DFT results

N2H4* + O* → NH2NH* + OH* on Mo(110) by harmonic transition-state theory on r²SCAN+rVV10//rev-vdW-DF2 (remark: the same calculation in rev-vdW-DF2 missed its lab check on barriers; the barrier may be too low, as DFT didn't follow the whole path) → log10 of the forward rate constant in s⁻¹ (200 °C, per site at unit coverages) 6.1, log10 of the forward rate constant in s⁻¹ (300 °C, per site at unit coverages) 7.3, log10 of the forward rate constant in s⁻¹ (400 °C, per site at unit coverages) 8.1, log10 of the backward rate constant in s⁻¹ (300 °C, per site at unit coverages) 5.9
HCOOH* → COOH* + H* on Ru(10-11) by harmonic transition-state theory on RPBE//rev-vdW-DF2 → log10 of the forward rate constant in s⁻¹ (200 °C) 13.0, log10 of the forward rate constant in s⁻¹ (300 °C) 13.1, log10 of the forward rate constant in s⁻¹ (400 °C) 13.1, log10 of the backward rate constant in s⁻¹ (300 °C, per site at unit coverages) 4.1, log10 of the reaction probability per collision from the gas (300 °C) -5.1
elementary step cyclo[CH2CH2CH2CH2CH]* → cyclo[CH2CH2CH2CHCH]* + H* on the Rh(211) surface by harmonic transition-state theory on r²SCAN+rVV10//rev-vdW-DF2 (remark: the same calculation in rev-vdW-DF2 missed its lab check on barriers; the slab's lower magnetic state isn't used) → log10 of the forward rate constant in s⁻¹ (200 °C) 13.0, log10 of the forward rate constant in s⁻¹ (300 °C) 13.1, log10 of the forward rate constant in s⁻¹ (400 °C) 13.1, log10 of the backward rate constant in s⁻¹ (300 °C, per site at unit coverages) 7.0
reaction CH3CHC* → CH2CHC* + H* on Si-terminated ZrSi2(021) (axes c < a < b) by harmonic transition-state theory on RPBE//rev-vdW-DF2 → log10 of the forward rate constant in s⁻¹ (200 °C) 0.4, log10 of the forward rate constant in s⁻¹ (300 °C) 2.5, log10 of the forward rate constant in s⁻¹ (400 °C) 4.0, log10 of the backward rate constant in s⁻¹ (300 °C, per site at unit coverages) 1.0